{"compound": "bare Co(0001) surface", "system": "intact adsorbed tricarbonyl(1,3-cyclohexadiene)ruthenium, surface concentration Γ = 1.19 nm⁻²", "method": "r2SCAN on r2SCAN+rVV10 geometries", "work function with the adsorbate [eV]": 4.00}
{"compound": "bare θ-TaN(0001), ending in Ta", "system": "reacted SiMe3Cl (split into C2H6Si (on Ta), CH3 (on Ta) and Cl (on Ta)), coverage 1.12 per nm²", "method": "r2SCAN on r2SCAN+rVV10 geometries", "remark": "the surface is metastable, as it has a lower form; other products may be lower", "work function with the adsorbate [eV]": 3.90}
{"compound": "Ru(0001), with a quarter layer of O in hcp hollows (2×2)", "system": "intact adsorbed SiBr4, coverage 0.99 per nm²", "method": "r2SCAN on r2SCAN+rVV10 geometries", "remark": "at best metastable, as a reacted form is lower", "work function with the adsorbate [eV]": 5.02}
{"compound": "bare Mo(110)", "system": "adsorbed product of the step B2H6 → H* + B2H5* (B2H6 dissociates at its B-H bond), coverage 0.89 per nm²", "method": "r2SCAN on r2SCAN+rVV10 geometries", "remark": "the product may have lower forms", "work function with the adsorbate [eV]": 4.67}
{"compound": "bare W(110)", "system": "intact adsorbed HF, coverage 0.88 per nm²", "method": "r2SCAN on r2SCAN+rVV10 geometries", "remark": "at best metastable, as a reacted form is lower", "work function with the adsorbate [eV]": 4.83}
{"compound": "clean C54-TiSi₂(001) slab", "system": "intact adsorbed octafluorocyclobutane, surface concentration Γ = 0.64 nm⁻²", "method": "r2SCAN on r2SCAN+rVV10 geometries", "remark": "the thin slab distorts; the surface is metastable, as it has a lower form; at best metastable, as a reacted form is lower", "work function with the adsorbate [eV]": 3.57}
{"compound": "bare Pt(111) surface", "system": "reacted AlMe3 (split into CH3Al (on Pt) and 2 × CH3 (on Pt)), surface concentration Γ = 0.94 nm⁻²", "method": "r2SCAN on r2SCAN+rVV10 geometries", "remark": "other products may be lower", "work function with the adsorbate [eV]": 4.96}
{"compound": "clean NiSi(010) surface (indexed in Pnma with b as the shortest axis)", "system": "intact adsorbed ZnEt2, surface concentration Γ = 0.44 nm⁻²", "method": "r2SCAN on r2SCAN+rVV10 geometries", "remark": "the thin slab distorts; the surface is metastable, as it has a lower form; at best metastable, as a reacted form is lower", "work function with the adsorbate [eV]": 4.50}
{"compound": "Ir(111), with a quarter layer of O in fcc hollows (2×2)", "system": "intact adsorbed BMe3, coverage 0.98 per nm²", "method": "r2SCAN on r2SCAN+rVV10 geometries", "work function with the adsorbate [eV]": 5.96}
{"compound": "bare CoSi2(111), ending in a Si-Co-Si trilayer", "system": "intact adsorbed benzotriazole, coverage 0.91 per nm²", "method": "r2SCAN on r2SCAN+rVV10 geometries", "work function with the adsorbate [eV]": 3.44}
{"compound": "bare Cu(111) surface", "system": "intact adsorbed Co2(CO)8, surface concentration Γ = 1.14 nm⁻²", "method": "r2SCAN on r2SCAN+rVV10 geometries", "remark": "at best metastable, as a reacted form is lower", "work function with the adsorbate [eV]": 5.22}
{"compound": "fully NH-covered TiN(111), with NH on the N sites that continue the bulk lattice", "system": "reacted HCl (split into Cl (with no bond to the surface) and H (on N)), surface concentration Γ = 1.08 nm⁻²", "method": "r2SCAN on r2SCAN+rVV10 geometries", "remark": "an idealized termination; other products may be lower", "work function with the adsorbate [eV]": 4.61}
{"compound": "bare Al(111) surface", "system": "reacted Si2Cl6 (split into Cl5Si2 (on Al) and Cl (on Al)), surface concentration Γ = 0.91 nm⁻²", "method": "r2SCAN on r2SCAN+rVV10 geometries", "remark": "other products may be lower", "work function with the adsorbate [eV]": 4.93}